First-principles data

r2SCAN+rVV10 predicts that Tl3Y2NpS6 (space group C2/m) has a mh* (2° from a) of 4.1 mₑ, a hole effective mass along b of 5.9 mₑ and a mh at 2° to the (001) plane normal of 41 mₑ.
r2SCAN predicts that Co₃Al₄ intermetallic (space group R3̄m, #166) has a CIELAB lightness L* of 74, a CIELAB a* (+ red, − green) of -4, a color parameter b* of 2 and a CIELAB chroma C* of 5.
r2SCAN predicts that ordered Ba₂.₅Sr₂.₅Mg (space group C2/m, #12) has a calculated band-gap energy of 0.0 eV.
r2SCAN predicts that platinum gallium sulfide (Pt₃Ga₂S₂) (space group R3̄m, #166) has a Fermi-level DOS including spin-orbit effects of 0.26 per eV per atom.
r2SCAN gives Ba₃Cu₂Zn₄ intermetallic (space group P6̄m2, #187) a minimum Cu–Cu interatomic distance of 2.60 angstrom, a minimum copper–zinc bond distance d_min of 2.60 angstrom, a minimum Zn–Zn interatomic distance of 2.60 angstrom and a minimum barium–copper bond distance d_min of 3.36 angstrom.
r2SCAN+rVV10 predicts that Th3Bi4 (space group I-43d) has a cell volume per atom of 32 Å^3/atom.
r2SCAN gives sodium lithium magnesium selenide (NaLiMgSe₂) (space group P3m1, #156) a convex hull distance ΔE_hull of 0.0 meV/atom, an E_coh of 3.31 eV per atom and a density of 3.16 g cm⁻³.
r2SCAN predicts that Mg₂AlSbO₆ (space group R3, #146) has a 3p orbital population per Al atom (occupied states) of 0.7, a centre of gravity of the occupied Al 3p states with respect to the top of the valence band of -3.60 eV, a 5s orbital population per Sb atom (occupied states) of 0.7, a centre of gravity of the occupied Sb 5s states with respect to the top of the valence band of -7.75 eV, a 5p orbital population per Sb atom (occupied states) of 1.1 and a centre of gravity of the occupied Sb 5p states with respect to the top of the valence band of -4.42 eV.
r2SCAN predicts that RuRh₂Pt₆ intermetallic (space group C2/m, #12) has a cell volume per atom of 15 Å^3/atom.
r2SCAN gives Ca8Pt2Sb (space group C2/m) a Bader volume averaged over Ca sites of 18.7 Å³, a Bader volume averaged over Pt sites of 60.9 Å³ and a Bader volume averaged over Sb sites of 64.5 Å³.
r2SCAN gives HfTaMo6 (space group Amm2) an optical reflectivity R at 450 nm of 58 %, an optical reflectivity R at 550 nm of 60 %, an optical reflectivity R at 633 nm of 59 % and an optical reflectivity R at 650 nm of 60 %.
r2SCAN+rVV10 predicts that lanthanum nickel antimonide (La₆NiSb₂) (space group P6̄2m, #189) has a cell volume per atom of 31 Å^3/atom.